| crystal | system | functional | remark | longitudinal sound speed along c at open circuit [km/s] |
|---|---|---|---|---|
| In-Y co-doped wurtzite AlN with 16.7% In and 16.7% Y on the cation sites | stress-free, one quasi-random Al32In8Y8N48 cell | HSE06 hybrid DFT | - | 8.20 |
| wurtzite GaN with Gd on 50% of the cation sites | stress-free, one quasi-random Ga24Gd24N48 cell | r2SCAN+rVV10 | not checked against measurements | 5.30 |
| Mg-Si co-doped wurtzite GaN with 4.17% Mg and 4.17% Si on the cation sites | stress-free, one quasi-random Ga44Mg2Si2N48 cell | r2SCAN+rVV10 | not checked against measurements | 8.26 |
| wurtzite Al0.75Sc0.25N with Y on 8.33% of the cation sites | (0001) film at 0% biaxial strain, one quasi-random Al32Sc12Y4N48 cell | r2SCAN+rVV10 | not checked against measurements | 8.72 |